Simulation summary

According to r2SCAN+U, the (001) surface of MgNiO2 (P4/mmm) has a surface energy of 1.15 J m⁻².
According to r²SCAN, a (11-1)-oriented Ir3RhCs12F28 surface (Immm, #71) (remark: perhaps lowered by a distortion) has a surface energy of 0.24 J m⁻².
According to r²SCAN, a (110)-oriented PaCsO3 surface (Pm-3m, #221) has a surface energy of 0.87 J m⁻².
At the r²SCAN level, a (110)-oriented Zr8ZnN4 surface (I4/m, #87) shows a surface energy of 1.85 J m⁻².
At the r²SCAN level, a (111)-oriented W2AgTmO8 surface (P2/c, #13) (remark: perhaps lowered by a distortion) shows a surface energy of 0.61 J m⁻².
At the r2SCAN+rVV10 level, a (211)-oriented magnesium indium sulfide surface (Fd-3m, #227) shows a surface energy of 0.76 J m⁻².
At the r2SCAN+rVV10 level, a (001) slab of tetrarooseveltite (bismuth arsenate) shows a surface energy of 0.80 J m⁻².
According to r2SCAN+rVV10, the (010) surface of HfB (Cmcm) has a surface energy of 2.18 J m⁻².
According to r²SCAN, a (101)-oriented CdCu2GeTe2Se2 surface (Fmm2, #42) has a surface energy of 0.39 J m⁻².
At the r²SCAN level, the (211) surface of La3Ga (Pm-3m) shows a surface energy of 0.84 J m⁻².
At the r2SCAN+U level, a (001)-oriented FeCaF5 surface (P21/c, #14) shows a surface energy of 0.47 J m⁻².
At the r²SCAN level, the (10-11) surface of Nd4Zr3TiO14 (R-3m) shows a surface energy of 1.13 J m⁻².